DFT results

Task: estimate the PBE result for a (001) slab of AgCuSn (#139) (19.2 Å film).
Answer: average nearest-neighbor distance ⟨dNN⟩ 2.749 Å, distance between the top and bottom atomic planes of the slab 16.68 Å and minimum atomic pair distance r_min 2.709 Å

Q: What does HSE06 give for a freestanding sheet of manganese selenophosphate (MnPSe3)?
A: The maximum spin magnetic moment on a single atom is 4.428 μB.

Task: estimate the HSE06 result for a Si substitutional on Al (site 3 of 3) in ordered Ga0.5Al1.5O3 (#146) (16.7% Si) (remark: doubtful).
Answer: M_tot per cell 0.987 μB and maximum spin magnetic moment on a single atom 0.438 μB

Q: What does rev-vdW-DF2 give for a neutral Sc-on-Ge antisite defect in Sc2Ge2Te5 (#164) (36-atom cell) (remark: doubtful)?
A: The M_tot per cell is 0.361 μB and the maximum spin magnetic moment on a single atom is 0.099 μB.

Task: estimate the PBE result for the (11-20) surface of MgCdS2 (P3m1) (6.2 Å film).
Answer: ionisation energy 6.21 eV

Q: What does PBE give for a (010) slab of ordered Sc0.5In0.5N (#59) (9.2 Å film)?
A: The surface energy σ is 0.87 J m-2.

Task: estimate the PBEsol result for a neutral Sb-on-In antisite defect (site 3 of 3) in ordered In0.75Al0.25Sb (#156) (32-atom cell).
Answer: mean radial displacement of the defect's first coordination shell (positive outward) 0.126 Å and largest displacement magnitude among host-lattice atoms 0.142 Å

Q: What does rev-vdW-DF2 give for ordered Al0.5Ga0.5P0.25As0.5Sb0.25 (#8)?
A: The average electron effective mass is 0.09 m0.

Q: What does PBE give for SrSnNCl (#160)?
A: The calculated largest energy gap near the Fermi level is 1.630 eV and the calculated ε(lowest unoccupied) − ε(highest occupied) is 1.630 eV.

Task: estimate the PBE result for Rb3PtO2 (P42/mnm).
Answer: K0 27 GPa

Measurements on NiSi (Pnma) find a formation enthalpy of -85.3 kJ/mol (298 K).
Task: estimate the r²SCAN result for NiSi (Pmmn) (remark: doubtful: it includes the strain energy of another functional's geometry).
Answer: ΔEf -0.42 eV per atom

Task: estimate the r²SCAN result for HfZr2N3 (#139).
Answer: DOS near EF (about ±0.4 eV) 0.307 states/eV per atom